Calculated properties

ZnWF6 (R-3), Nb substituting for W, 1 in 4 by AM05 (remark: doubtful: it includes the strain energy of another functional's geometry) -> energy of substitution -3.9 eV
Cd2Zn5Te7 (P1, no. 1), Cu(Zn) defect (site 2 of 5), 1 in 10 by LDA (remark: doubtful: it includes the strain energy of another functional's geometry) -> energy of substitution 1.1 eV
Bi4Si3O12 (I-43d), Cd substituting for Bi, 1 in 8 by optPBE-vdW (remark: doubtful: it includes the strain energy of another functional's geometry) -> energy of substitution 2.4 eV
Pt2NiZn (P4/mmm), Cu substituting for Ni, 1 in 8 by r2SCAN+rVV10 (remark: doubtful: it includes the strain energy of another functional's geometry) -> energy of substitution -0.9 eV
Mg2ZrPt9 (P4/mmm, no. 123), Zn(Pt) defect (site 1 of 4), 1 in 18 by MACE-MPA-0 (machine-learned potential) -> energy of substitution 0.4 eV
In2Al2As3Sb (P3m1, no. 156), S(Sb) defect, 1 in 4 by r²SCAN -> energy of substitution -0.3 eV
SnSi5Ge6 (P2, no. 3), As(Ge) defect (next to 3 Si and 1 Sn), 1 in 12 by LDA (remark: doubtful: it includes the strain energy of another functional's geometry) -> energy of substitution 0.4 eV
rhombohedral Al4C3 (R-3m, no. 166), F(C) defect (6-fold site), 1 in 21 by HSE (remark: doubtful: it includes the strain energy of another functional's geometry) -> energy of substitution -0.6 eV
CuTi2Te4 (I4_1/amd, no. 141), Cr(Cu) defect, 1 in 4 by HSE (remark: doubtful: it includes the strain energy of another functional's geometry) -> energy of substitution -0.1 eV
Sc2C (P-3m1), Au substituting for Sc, 1 in 18 by r2SCAN+SOC (remark: doubtful: it includes the strain energy of another functional's geometry) -> energy of substitution 1.2 eV
SC16 GaAs, Bi(Ga) defect, 1 in 16 by PBEsol+D3(BJ) (remark: doubtful: it includes the strain energy of another functional's geometry) -> energy of substitution 1.1 eV
Ba7Bi3O2 (I4/mmm, no. 139), W(Bi) defect (9-fold site), 1 in 6 by r2SCAN+SOC (remark: doubtful: it includes the strain energy of another functional's geometry) -> energy of substitution 7.7 eV
TiSn3S6Se2 (R-3m, no. 166), Sb(Se) defect, 1 in 4 by vdW-DF2 (remark: doubtful: it includes the strain energy of another functional's geometry) -> energy of substitution 0.8 eV
BiSb5Te9 (P3m1, no. 156), Cd(Bi) defect, 1 in 4 by optB86b-vdW (remark: doubtful: it includes the strain energy of another functional's geometry) -> energy of substitution 0.2 eV
Hf2FeIr (Fm-3m, no. 225), Ti(Hf) defect, 1 in 16 by GGA-PBEsol -> energy of substitution 0.2 eV
antiferrodistortive SrTiO3, Ru(Ti) defect, 1 in 8 by GGA-PBEsol -> energy of substitution 6.8 eV
Ta4NbV3C8 (Pmm2), P substituting for C (site 4 of 6), 1 in 16 by r²SCAN -> energy of substitution 2.0 eV
Ag3SnSe4 (I-42m, no. 121), Cu(Ag) defect (site 2 of 2), 1 in 12 by MACE-MPA-0 (machine-learned potential) -> energy of substitution -0.2 eV
Sr5Pt2Sn (Fmmm, no. 69), Ni(Pt) defect, 1 in 8 by BEEF-vdW (remark: doubtful: it includes the strain energy of another functional's geometry) -> energy of substitution 1.9 eV
ScIn2GaN4 (R3m), Cd substituting for In (site 2 of 2), 1 in 8 by GGA-PBEsol -> energy of substitution 1.6 eV
YCuS2 (P212121), Sb substituting for S (site 1 of 2), 1 in 16 by r²SCAN -> energy of substitution 3.6 eV
Sr5Ge3 (I4/mcm, no. 140), In(Ge) defect (8-fold site), 1 in 12 by HSE (remark: doubtful: it includes the strain energy of another functional's geometry) -> energy of substitution 0.6 eV
MgCdHg2Te4 (R3m), Zn substituting for Cd, 1 in 4 by r2SCAN+rVV10 -> energy of substitution 0.1 eV
post-perovskite MgGeO3 (Cmcm, no. 63), Sn(Mg) defect, 1 in 6 by GGA-PBEsol -> energy of substitution 4.9 eV